Computed values

- InGaZnO4 (amorphous, low density, 4.75 g/cm³), O atom (bonded to 1 In, 1 Ga and 1 Zn at 1.81 to 2.06 Å), defect-free, quenched sample 6: r2SCAN with semicore states (remark: such values missed their lab check; a learned potential made the glass) ¹⁷O C_Q 6.36 MHz
- MoF6 adsorbed on bare Rh(111), coverage 1.01 per nm², intact: r2SCAN+rVV10 (remark: this method missed its lab check) energy of adsorption, negative when adsorption is favorable -1.44 eV
- hydrogen-terminated silicon (110) with one Si-H bond per top-layer atom, etch step (*Si)(*SiH)2SiH + H2O(g) + H2O(g) → (*Si)(*SiH)2Si(OH) + H2(g) + H2O(g) (H2O replacing H, with a second H2O as the proton's relay), 1.25 nm² cell: transition-state theory on r2SCAN+rVV10 (remark: this method missed its lab check on barriers) log10 of the rate constant in s⁻¹ for reaction from the adsorbed state at 25 °C -10.8, log10 of the rate constant in s⁻¹ for reaction from the adsorbed state at 250 °C -2.4, log10 of the rate constant in s⁻¹ for reaction from the adsorbed state at 600 °C 1.9
- clean (-111)-oriented slab of monoclinic HfO2, ligand transfer O* + SOCl2 → O-SOCl* + Cl*, which hands Cl to a top Hf atom (originally bonded to 6 O), 1.31 nm² cell: r2SCAN+rVV10 (remark: the saddle covers only a later part of the step) Cl-Hf separation at the saddle point (bond formed in the reaction) 2.55 angstrom, S-O separation at the saddle point (bond formed in the reaction) 1.65 angstrom, S-Cl separation at the saddle point (bond broken in the reaction) 2.59 angstrom, lower bound on the magnitude of the transition-state imaginary frequency 133 cm-1
- gas-phase reaction BiCl3 + H2O → BiCl2(OH) + HCl: transition-state theory on PBE0-D3(BJ) (remark: not checked against measurements; the saddle lies below the separated products; the barrier from the reactants' complex may be much higher) log10 of the pseudo-first-order rate constant in s⁻¹ at 100 Pa of co-reactant and 200 °C -0.9, log10 of the pseudo-first-order rate constant in s⁻¹ at 100 Pa of co-reactant and 300 °C -0.2, log10 of the pseudo-first-order rate constant in s⁻¹ at 100 Pa of co-reactant and 400 °C 0.2
- the reaction SiH3CH3* → CH3* + SiH3* on Ni/Si-terminated NiSi(111): harmonic transition-state theory on RPBE//rev-vdW-DF2 (remark: the reactant is unbound in this method, so this means little) base-10 logarithm of the forward reaction rate constant in s⁻¹ at 200 °C -4.4, base-10 logarithm of the forward reaction rate constant in s⁻¹ at 300 °C -1.6, base-10 logarithm of the forward reaction rate constant in s⁻¹ at 400 °C 0.3
- Ga2O3 with an amorphous structure, O atom (bonded to 3 Ga; 2.64 Å from the defect) at interstitial H (charge +1; as a hydroxyl; nearest metals Ga at 2.4 Å, Ga at 2.4 Å, Ga at 2.7 Å, Ga at 2.7 Å and Ga at 2.7 Å): LAK on r2SCAN geometries (remark: such values missed their lab check; a learned potential made the glass) ¹⁷O C_Q 4.58 MHz
- bare ruthenium(0001), bis(cyclopentadienyl)dihydridomolybdenum adsorbed, 1.01 nm² cell, gas at 10 Pa: transition-state theory on r2SCAN+rVV10 (remark: crowded by its periodic images; the adsorbed molecule has a nearly broken bond) log10 θ_eq of the intact molecule at 250 °C, neglecting reactions 0.0
- amorphous SiO2 with 4.1×10¹⁴ OH/cm², reaction [C2H3O2]* + Hf(OtBu)4 → OtBu* + [C2H3O2]Hf(OtBu)3 (Hf(OtBu)4 = tetrakis(tert-butoxo)hafnium) at a full inhibitor layer of acetic acid (bound by AcOH + OH* → C2H3O2* + H2O; 3.4 per nm²), 1.45 nm² cell, gas at 10 Pa: transition-state theory on rev-vdW-DF2//r2SCAN+rVV10 (remark: not checked against measurements; an unconfirmed saddle; one patch of a glass that a learned potential made; the slab has a lower form; with estimated vibrations) log10 of the site-normalized net reaction rate in s⁻¹ at 150 °C, with competing channels neglected -9.4, log10 of the site-normalized net reaction rate in s⁻¹ at 250 °C, with competing channels neglected -8.8, log10 of the site-normalized net reaction rate in s⁻¹ at 350 °C, with competing channels neglected -8.3
- 4H-SiC (P63mc), defect pair of a H interstitial and Si-site Ge, 4H polytype, charge +1, Cs symmetry, local vibrational mode: the 2nd highest of 2, a bend or wag of H across its bond to C: r²SCAN proportion of the vibrational mode's kinetic energy localised on the hydrogen of the defect 0.77, mode KE fraction on one Si (1.78 Å from defect H) 0.10, mode KE fraction on one C (1.11 Å from defect H) 0.04, tilt of the defect H atom's oscillation direction away from the c-axis 30 deg
- amorphous multicomponent oxide with In, Ga and Zn cations in a mole ratio of 3:2:1, O atom (bonded to 4 In; 3.21 Å from the defect) at an O vacancy holding two H (charge 0; as two H on metals; the missing O was bonded to 2 In, 1 Ga and 1 Zn; nearest metals Zn at 1.9 Å, Ga at 2.1 Å, In at 2.5 Å, In at 3.1 Å and In at 3.6 Å): r²SCAN (remark: such values missed their lab check; a learned potential made the glass) ¹⁷O C_Q 2.33 MHz, EFG asymmetry parameter η 0.85
- the reaction CH3C(CH3)O* + O* → CH3C(CH2)O* + OH* on Cu(111): harmonic transition-state theory on optB88-vdW//rev-vdW-DF2 (remark: the same calculation in rev-vdW-DF2 missed its lab check on barriers; a lower minimum lies just before the saddle) log10(k_f/s⁻¹) at 200 °C, per site at unit coverages 11.5, log10(k_f/s⁻¹) at 300 °C, per site at unit coverages 11.5, log10(k_f/s⁻¹) at 400 °C, per site at unit coverages 11.5